Calculated properties

Task: estimate the r²SCAN result for V2RhAu [P4/mmm].
Answer: N(EF) 0.83 per eV per atom